CrB (Cmcm) by DFT-r2SCAN -> N(E) within ~0.4 eV of E_F 0.625 states/eV per atom
Sr2TiRuO6 (P4/mmm), La substituting for Sr, 1/8 substitution by DFT-PBE -> N(E) within ~0.4 eV of E_F 0.332 states/eV per atom
B2 FeCo by DFT-PBE (remark: doubtful) -> N(E) within ~0.4 eV of E_F 0.686 states/eV per atom, spin polarisation in the vicinity of the Fermi level -56.48 %
NbWSe2Te2 (P-6m2), In substituting for W, 1/4 substitution by vdW-DF-C09 -> N(E) within ~0.4 eV of E_F 0.636 states/eV per atom
Ru3Ir (P-3m1), Fe substituting for Ir, doped with 12.5% iron by DFT-r2SCAN -> N(E) within ~0.4 eV of E_F 0.819 states/eV per atom, spin polarisation in the vicinity of the Fermi level 2.29 %, net μ_spin per cell 3.756 μ_B, largest atomic spin magnetic moment 3.258 μ_B
spinel LiTi2O4, Cl substituting for O, doped with 12.5% chlorine by DFT-PBEsol -> N(E) within ~0.4 eV of E_F 0.501 states/eV per atom
L12 YIn3 by DFT-r2SCAN (remark: doubtful) -> N(E) within ~0.4 eV of E_F 0.363 states/eV per atom
Cu3Ni (Pm-3m) by DFT-PBE (remark: doubtful) -> N(E) within ~0.4 eV of E_F 0.579 states/eV per atom
CoAg2Al3 (P3m1), Cd substituting for Al (site 3 of 3), 1 in 12 by DFT (LDA) -> N(E) within ~0.4 eV of E_F 0.499 states/eV per atom, spin polarisation in the vicinity of the Fermi level -14.77 %, net μ_spin per cell 2.061 μ_B, largest atomic spin magnetic moment 0.532 μ_B
Pt4SiGe3 (Pm), Ag substituting for Pt (site 3 of 4), 25% Ag by DFT-PBEsol -> N(E) within ~0.4 eV of E_F 0.325 states/eV per atom
IrO2 (Pa-3), P substituting for O, doped with 12.5% phosphorus by DFT-PBE (remark: doubtful) -> N(E) within ~0.4 eV of E_F 0.470 states/eV per atom
Cs2BaHfS4 (P-3m1), Sc substituting for Ba, 1/4 substitution by WC -> N(E) within ~0.4 eV of E_F 0.565 states/eV per atom
PtPdGeSi (P21/m) by DFT-PBE -> N(E) within ~0.4 eV of E_F 0.282 states/eV per atom
TiSSe (P3m1) by PBE+D3(BJ) -> N(E) within ~0.4 eV of E_F 0.289 states/eV per atom
Ni8TiGeSi6 (R3) by AM05 -> N(E) within ~0.4 eV of E_F 0.471 states/eV per atom, enthalpy of mixing ΔH_mix from the R3 end members Ni4GeSi3 and Ni4TiSi3 -20.21 meV/atom
Si4GeC3 (P-43m) by DFT (LDA) (remark: doubtful) -> N(E) within ~0.4 eV of E_F 0.098 states/eV per atom
NiAgCu2 (P21/m), Li substituting for Cu (next to 9 Cu and 3 Ni), 12.5% Li by DFT-PBE -> N(E) within ~0.4 eV of E_F 0.577 states/eV per atom
Mg2InSn (Cmmm), Pb substituting for Mg, doped with 6.25% lead by DFT-PBE (remark: doubtful: the k-mesh, or the interpolation on it, may be too coarse) -> N(E) within ~0.4 eV of E_F 0.420 states/eV per atom
TaW2 (Fmmm), neutral Ta vacancy defect, -1.2% biaxial strain in the (001) plane (cubic {110}), 36-atom supercell by DFT-r2SCAN -> N(E) within ~0.4 eV of E_F 0.514 states/eV per atom
ScSbSeTe2 (R3m), I substituting for Te (next to 3 Sc), 1 in 14 by DFT (LDA) (remark: doubtful) -> N(E) within ~0.4 eV of E_F 0.177 states/eV per atom
Al4Hf2C5 (R-3m) by DFT-PBE -> N(E) within ~0.4 eV of E_F 0.149 states/eV per atom
Zr2CN (R-3m), Se substituting for N, 1/7 substitution by DFT-PBEsol -> N(E) within ~0.4 eV of E_F 0.268 states/eV per atom
NaCd3 (Fm-3m) by PBE+D4 -> N(E) within ~0.4 eV of E_F 0.312 states/eV per atom
CaN2 (I4/mmm), B substituting for N, 1/16 substitution by DFT (LDA) -> N(E) within ~0.4 eV of E_F 0.437 states/eV per atom